First-principles data

(0001) cleavage with Sc replacing Co atoms at the fracture plane in Co in P63/mmc, hexagonal (Γ_Sc = 4.78 nm⁻² (1 per 4 primitive 2D cells), cell charge q = 0, cleaved between atomic planes spaced by 1.98 Å) was studied in PBEsol, where its unrelaxed separation energy at an opening displacement of 2.2 Å equals 4.362 J/m2 and its unrelaxed W_sep at large separation equals 4.759 J/m2.
the Ti adatom on TiSi(001) (FeB-type, Si/Ti-terminated) (unreconstructed surface, lowest-energy termination) was studied in r2SCAN (remark: this method missed its lab check on pure metals' adatoms; its lowest form is Ti on Si's site plus Si adatom; may include the magnetism of the slab's underside; uses lower magnetic states in which it wasn't relaxed; this ideal face wouldn't be stable in equilibrium), where its energy barrier to migration parallel to [010] equals 0.43 eV, its Q_∥ (E_f + E_m) for diffusion parallel to [010], stoichiometric crystal at 300 °C equals 1.94 eV and its ΔE_mig (∥ [010], relative to lowest metastable state on path) equals 0.23 eV.
Within HSE06, a N(O) center in rock-salt MgO (q = -1) is found to have a shortest N–Mg distance around N (×6) of 2.05 Å and a spring constant along the N–Mg axis for each of the 6 nearest Mg atoms of 4.5 eV/Å².
A freestanding nanowire (growth direction [111], diameter 1.06 nm) of CoAl in Pm-3m, cubic (38-atom Al19Co19 repeat unit) was studied in r²SCAN on rescaled PBEsol geometries, where its highest atom-resolved magnetic moment equals 1.28 μ_B, its minimum atomic magnetic moment m_min (negative when opposite to the largest moment) equals -0.16 μ_B and its sum of local magnetic moments per 38-atom cell equals 12.68 μ_B.
Within DD-r²SCAN, the N(i)–Si(Hf) complex in monoclinic HfO2 in P21/c, monoclinic (ground-state configuration in each charge state) (remark: not checked against measurements) is found to have a relaxation volume (charge state -1, electron reservoir at the VBM) of 11.1 Å³, a relaxation volume in charge state -1 with the Fermi level at the conduction band minimum of 9.9 Å³, a biaxial strain coefficient of the formation energy ((001) plane, tensile strain positive) in charge state -1, Fermi energy at the valence-band maximum of -143 meV/% and a first derivative of the defect formation energy with respect to tensile strain, [100] uniaxial stress, q = -1, Fermi level pinned at the top of the valence band of -101 meV/%.
LiTaO3 in R3c (LiNbO3-type structure, in compression along [10-10], other stresses relaxed) was studied in PBEsol, where its compressive load per unit instantaneous area at 12% axial shortening equals 28.3 GPa, its compressive load per unit instantaneous area at 14% axial shortening equals 33.8 GPa and its compressive load per unit instantaneous area at 16% axial shortening equals 39.3 GPa.
an isolated system of one neutral fluorine atom and one neutral technetium atom (state: lowest found, energy reference: free atoms) was studied in scalar-relativistic ωB97M-V (remark: not checked against measurements), where its interaction energy ΔE_int at 1.1 Å equals 25.67 eV, its interaction energy ΔE_int at 1.2 Å equals 14.11 eV, its interaction energy ΔE_int at 1.3 Å equals 7.035 eV, its interaction energy ΔE_int at 1.4 Å equals 2.023 eV, its interaction energy ΔE_int at 1.5 Å equals -1.155 eV and its interaction energy ΔE_int at 1.6 Å equals -2.957 eV.
Ge (Fd-3m) with P on 1.56% of the Ge sites (6.8×10²⁰ cm⁻³) (periodic array of neutral dopants, at the undoped r2SCAN lattice, no spin-orbit coupling, conduction band edge taken at L) was studied in LAK on r²SCAN geometries (remark: the same calculation in HSE06 missed its lab check), where its increase in the optical gap ΔE_g,opt (undoped host, rigid bands, equal electron density) equals 0.370 eV, its optical effective mass m*_opt from rigidly filling the undoped host's conduction band with as many electrons equals 0.180 m₀ and its unscreened plasma energy E_p for an equal density of conduction electrons in the frozen band structure of the undoped crystal equals 2.29 eV.
HfCl4 adsorbed on a full inhibitor layer of acetylacetone (enol) (bound by Hacac → C5H7O2* + ½ H2; 2.5 per nm²), less one molecule per cell, on bare ruthenium(0001) (A = 1.57 nm² per cell) was studied in r²SCAN+rVV10, where its shortest distance from the molecule's Cl to the surface's Ru equals 2.47 Å, its shortest distance from the molecule's Hf to an inhibitor's O equals 2.09 Å, its vertical distance of the precursor's Hf above the undisturbed layer's highest heavy atom equals 1.2 Å and its net Bader charge of the adsorbed molecule equals -0.05 e.
The reaction Si-C + H2O → Si-OH + H-C of one molecule with one Si-C bond in silicon oxycarbide (amorphous, 9 at% C, 0 at% H, model formula Si42C10O64) (at one 1.98 Å bond picked for a low product, with the attacked Si bonded to 3 O and 1 C, and the leaving C to 4 Si at angles of 108°, 108° and 120° to the bond) was studied in rev-vdW-DF2 on r²SCAN+rVV10 geometries (remark: barely checked against measurements; the glass is a bond-switching model; other bonds change too; probably about 0.2 eV too low, to judge by coupled cluster on molecules; the highest of 3 saddles; includes the molecule's move from another atom, where it may react more easily; a higher saddle may lie on the way), where its activation barrier ΔE‡ referenced to the molecule's most stable precursor state at the bond equals 1.50 eV.
Within HSE06 (partly with r²SCAN force constants) + T-matrix and Boltzmann transport, a N(i) center in zinc-blende BAs (-1 charge state, 1 × 10²⁰ defects per cm³, excluding phonon scattering by free carriers) (remark: the same calculation in r2SCAN missed its lab check on dopants that give free carriers; from a small supercell, whose images affect the defect strongly; rough, as an atom is too loosely held to be harmonic; rough, as it relaxed to another structure than r2SCAN's; that move may be an artifact of one k-point; rough, as its distortion may be an artifact of one k-point) is found to have a suppression of the phonon thermal conductivity at 300 K of 87 % and an additional thermal resistivity at 300 K of 4.2 m K/kW.
Within ωB97M(2)//PBE0-D3(BJ), the gas-phase reaction SiH3(OH) → SiH2 + H2O (remark: not checked against measurements) is found to have a ΔH_298K for the reaction of 308.6 kJ mol⁻¹.
Within r²SCAN with spin–orbit coupling + Boltzmann transport with a constant relaxation time, CaPdCd in Pnma, orthorhombic (r²SCAN geometry, b < a < c setting) (remark: the same calculation in r2SCAN missed its lab check on Hall coefficients for a constant mean free path; a component's sign depends on the scattering that is assumed) is found to have an ordinary R_H at 295 K (H ∥ a, low-field limit, negative if electron-like) of 0.077 ×10⁻¹⁰ m³/C, a normal Hall coefficient at 295 K (low field along b, negative for n-type conduction) of -1.42 ×10⁻¹⁰ m³/C, a low-field ordinary R_H (295 K, H ∥ c) of -0.755 ×10⁻¹⁰ m³/C and a low-field ordinary Hall constant at 295 K, averaged over field directions (positive if hole-like) of -0.700 ×10⁻¹⁰ m³/C.
The reaction GeH4(g) → GeH3* + H* (dissociative adsorption) at two neighbouring rebonded atoms at a step's foot (bare Si and bare Si) on H-covered Si(001)-(2×1) with rebonded SB step edges, apart from the reacting sites (A = 4.73 nm² per surface cell) was studied in RPBE//r²SCAN+rVV10 (remark: r2SCAN+rVV10 missed its lab check on barriers; other bonds change too; the product isn't quite the equation's), where its reverse barrier height E_b,rev equals 1.07 eV.
the gas-phase reaction Mg(acac)2(NCMe) → Mg(acac)2 + MeCN (NCMe: acetonitrile, acac: acetylacetonato) was studied in CCSD(T)//PBE0-D3(BJ) (remark: not checked against measurements), where its BDE at 298 K equals 28.2 kJ mol⁻¹.
gaseous MnCl2⁺ (quintet, cation of: manganese dichloride) was studied in ωB97M-V//ωB97X-D3(BJ), where its septet electronic energy relative to the quintet equals 0.46 eV.
the elementary step CH2N* → CH2* + N* on Si-terminated MoSi2(10-11) (hexagonal phase) was studied in harmonic transition-state theory on RPBE//rev-vdW-DF2, where its log10 of the forward rate constant in s⁻¹ at 200 °C equals 4.9, its log10 of the forward rate constant in s⁻¹ at 300 °C equals 6.5, its log10 of the forward rate constant in s⁻¹ at 400 °C equals 7.5 and its log₁₀(k_−1/s⁻¹), reverse step, per site with θ = 1 for each reacting adsorbate, T = 300 °C equals 2.1.
Within r²SCAN on r²SCAN+rVV10 geometries, one N2 molecule in organosilicate glass (SiCOH) with one methyl group to three Si (modelled as Si30C10O55H30) (at one cell's bottleneck, centred 2.17 Å from the nearest atom of the undisturbed glass, closest contact N to H 2.44 Å) (remark: not checked against measurements; the glass is a bond-switching model; what the saddle joins is unconfirmed; the barrier is only a lower bound for its path) is found to have an energy barrier for permeation from the gas phase to the highest saddle point on the most favourable path through the glass of 0.63 eV and an activation energy for diffusion, from the most stable site to the top of the easiest path through the glass of 0.72 eV.
Within DLPNO-CCSD(T)/CBS//B3LYP-D4 plus ωB97M-V/SMD solvation, Si cluster model SiH(SiH3)2-H undergoing Si-H oxidation by aqueous ClO⁻ (3 additional explicit water molecules, 1 M etchant, stepwise oxidation) (remark: this method missed its lab check) is found to have a free energy of activation ΔG_act (25 °C, max. rise from reactants or any prior minimum) of 92.9 kJ mol⁻¹ and a log10 of the Eyring rate constant per bond (s⁻¹) at 25 °C and 1 M etchant of -3.5.
wurtzite AlN with Gd on 16.7% of the cation sites ((0001) film at +3% biaxial strain, one quasi-random Al40Gd8N48 cell, single domain) was studied in r2SCAN (remark: not checked against measurements), where its piezoelectric coefficient e33 equals 2.09 C m⁻², its piezoelectric coefficient e31 equals -0.49 C m⁻², its piezoelectric coefficient e15 equals -0.17 C m⁻² and its effective piezoelectric stress coefficient e31,f of a clamped film equals -1.36 C m⁻².
(CH3)3CN adlayer on Si-terminated TaSi2(10-12) (in-plane cell area 2.04 nm²) was studied in RPBE//rev-vdW-DF2 (remark: not checked against measurements), where its mean energy of formation per adspecies at a surface density of 0.5 nm⁻², relative to CH4(g), NH3(g) and H2(g) equals 3.49 eV, its mean energy of formation per adspecies at a surface density of 1.0 nm⁻², relative to CH4(g), NH3(g) and H2(g) equals 3.51 eV, its mean energy of formation per adspecies at a surface density of 1.5 nm⁻², relative to CH4(g), NH3(g) and H2(g) equals 3.52 eV, its mean energy of formation per adspecies at a surface density of 2.0 nm⁻², relative to CH4(g), NH3(g) and H2(g) equals 3.50 eV, its mean energy of formation per adspecies at a surface density of 2.5 nm⁻², relative to CH4(g), NH3(g) and H2(g) equals 3.65 eV and its mean energy of formation per adspecies at a surface density of 2.9 nm⁻², relative to CH4(g), NH3(g) and H2(g) equals 3.84 eV.
Within PBEsol ΔSCF on HSE06 geometries, a Hf atom (bonded to 5 O at 1.94 to 2.15 Å; 2.2 Å from the defect's centre; 0.8 Å into the amorphous HfO2 from the interface) at an O vacancy (charge +1; spin moment 1 μB; 2.7 Å into the amorphous HfO2 from the interface) in a stack of a-HfO2 on a-SiO2 (remark: atoms' shifts narrowly missed their lab check; one small model of the interface; the mean of any spin-split line; includes a wider rearrangement of the stack; includes a move of the unpaired electrons, which photoemission may not show; the frozen core made Hf's shifts 21% too large in test molecules) is found to have a defect-induced shift in the Hf 4f binding energy of the same atom of -0.13 eV.
An O atom (bonded to 3 In at 2.03 to 2.14 Å) in amorphous In-Ga-Zn oxide (In:Ga:Zn = 3:1:2) (defect-free, quenched sample 6) was studied in HSE06 on r²SCAN geometries (remark: such values missed their lab check; a learned potential made the glass), where its electric quadrupole coupling constant C_Q of the O-17 nucleus equals 5.33 MHz.
a near-interface O vacancy with N incorporated in an amorphous Al2O3/bixbyite In2O3(001) stack (within non-crystalline Al2O3, 0.1 Å from interface no. 1) was studied in HISS (remark: one site in one model; includes a wider rearrangement of the stack; the same calculation in HSE06 missed its lab check), where its position of the +3/+2 defect level above the bixbyite In2O3 valence band maximum equals 2.06 eV and its position of the +2/-1 defect level above the bixbyite In2O3 valence band maximum equals 2.89 eV.
1/2[1-10](110) slip in Ir in Fm-3m, cubic was studied in LDA on r²SCAN geometries (remark: not checked against measurements), where its γ_usf with in-plane atomic positions held fixed and relaxation along the plane normal equals 1531 mJ/m².
Within DD-PBE0 on HSE06 geometries, the V(Si)–Cl(C) complex in 4H-SiC (4H polytype, charge 0, spin 1/2, on the hexagonal site of C and the quasi-cubic site of Si, about C1 symmetry, nucleus: C with 4 Si at 1.87 to 1.90 Å, 2.93 Å from the atom with the most spin) is found to have a carbon-13 contact hyperfine coupling of 13.3 MHz, a ¹³C anisotropic hyperfine parameter b (A∥ = a + 2b) of 3.09 MHz and an integrated spin magnetization in the atom's Voronoi volume of 0.028 electrons.
Within transition-state theory on ωB97M-V//r²SCAN+rVV10, the reaction O-[C3H9Si]* + AlMe3 → O-AlMe2* + [C3H9Si]Me (AlMe3 = trimethylaluminium) at a full inhibitor layer of (dimethylamino)trimethylsilane (bound by SiMe3(NMe2) + H* → SiC3H9* + C2H7N; 2.7 per nm²), less one molecule per cell, on OH-terminated amorphous Al2O3 (7.2 OH nm⁻²) (1.11 nm² surface unit cell, gas-phase pressure of 10 Pa) (remark: not checked against measurements; from a constrained structure, not a true saddle; one patch of a glass that a learned potential made; the slab has a lower form; with estimated vibrations) is found to have a log10 of the net rate per site in s⁻¹ at 150 °C, ignoring competing reactions of -10.5, a log10 of the net rate per site in s⁻¹ at 250 °C, ignoring competing reactions of -6.0 and a log10 of the net rate per site in s⁻¹ at 350 °C, ignoring competing reactions of -3.3.
BaTiO3 perovskite ((110)-oriented film under +2% biaxial strain, monoclinic Cm phase, pseudocubic axes with a ≤ b) was studied in r²SCAN+rVV10 (remark: not checked against measurements), where its a equals 4.028 Å, its lattice constant b equals 4.028 Å, its lattice parameter c equals 4.086 Å, its cell volume per formula unit equals 66.26 Å³, its average M–X–M angle between connected octahedra equals 170.4 degrees and its maximum lattice angle deviation from 90° equals 1.7 degrees.
An O atom (bonded to 3 Ga; 3.29 Å from the defect) at an O vacancy holding two H (charge 0; as two H on metals; the missing O was bonded to 1 In, 1 Ga and 2 Zn; nearest metals Zn at 1.7 Å, Ga at 1.9 Å, Zn at 2.3 Å, In at 2.4 Å and Zn at 3.5 Å) in amorphous multicomponent oxide with In, Ga and Zn cations in a mole ratio of 1:3:2 was studied in HSE06 on r²SCAN geometries (remark: such values missed their lab check; a learned potential made the glass; the sign means little, as η is near 1), where its electric quadrupole coupling constant C_Q of the O-17 nucleus equals 4.87 MHz.
The reaction O-H* + Ru(acac)3 → O-Ru(acac)2* + Hacac (Ru(acac)3 = tris(acetylacetonato)ruthenium) on beta-Si3N4 (0001) with 6.0 OH and 6.0 NH groups per nm² (1.50 nm² surface unit cell, gas-phase pressure of 10 Pa) was studied in transition-state theory on rev-vdW-DF2//r²SCAN+rVV10 (remark: this method missed its lab check on sticking probabilities; a lower, reacted state exists; the saddle covers only part of the step; the slab has a lower form), where its Arrhenius activation energy of the reaction from the adsorbed state at 250 °C equals 1.10 eV, its base-10 logarithm of the unimolecular rate constant from the adsorbed state in s⁻¹ at 250 °C equals 1.3, its log10 k_r (reverse reaction, k_r in s⁻¹) at 250 °C equals 4.2 and its log10 of the reaction probability at 250 °C equals -11.9.
Within r²SCAN+rVV10, gaseous GaF(CH3)2 is found to have an association energy of two monomers per dimer, negative if bound of -1.79 eV.
MoOF4* → MoOF3* + F* on Mo(111) was studied in RPBE//rev-vdW-DF2 (remark: this method puts whole depositions too far uphill), where its ΔE_r (each adsorbed species calculated separately) equals -1.23 eV.